DFT results

We ran transition-state theory on r2SCAN+rVV10 (no better than guessing on published processes) on the initial uptake of (cyclopentadienyl)tris(dimethylamido)hafnium after the inhibitor bis(dimethylamino)dimethylsilane (100 Pa; a full layer wherever it stays) on clean Cu(111) compared with amorphous HfO2 with an OH density of 6.7 nm⁻² (precursor at 10 Pa) (remark: this method missed its lab check on sticking probabilities; first steps on ideal surfaces, not a film's selectivity; one patch of a glass that a learned potential made; the limits are for a further step that takes 1 s or no time; this approach missed its lab check on selectivity; uptake on Cu(111) may be too high; uptake on HfO2 is rough) and found that its lower bound on the orders of magnitude by which uptake is faster on Cu(111) than on HfO2 at 150 °C is 24.5, its lower bound on the orders of magnitude by which uptake is faster on Cu(111) than on HfO2 at 250 °C is 21.8, its lower bound on the orders of magnitude by which uptake is faster on Cu(111) than on HfO2 at 350 °C is 19.4, its upper bound on log10 of the uptake-rate ratio, Cu(111) to HfO2, at 150 °C is 27.0, its upper bound on log10 of the uptake-rate ratio, Cu(111) to HfO2, at 250 °C is 23.8 and its upper bound on log10 of the uptake-rate ratio, Cu(111) to HfO2, at 350 °C is 21.1.